Computed values

an N dangling bond (backed by two Si) with added H near the interface of Si3N4 on the polar faces of Al0.25Ga0.75N (5.4 Å into the amorphous Si3N4 from interface 1, the metal face, (0001), of Al0.25Ga0.75N against Si3N4) was studied in HSE06 hybrid DFT (remark: one site in one model; a lower structure may be missing; not checked against measurements), where its binding energy of H relative to an interstitial H 5.7 Å into the amorphous Si3N4, E_F at the Al0.25Ga0.75N midgap (positive = bound) equals 2.24 eV.